[rVV10] CCl4 in No. 121: lowest zone-center optical phonon frequency (negative if imaginary) = 51.83 1/cm